* HfO<sub>2</sub> in Pca2<sub>1</sub>, (Y<sub>Hf</sub> + H<sub>i</sub>) complex, charge state -2, C1 symmetry: r2SCAN average H–Hf bond length (2 bonds of the defect H, 96-site supercell, single k-point) 2.022 angstrom, total spin moment m<sub>spin</sub> 0 μB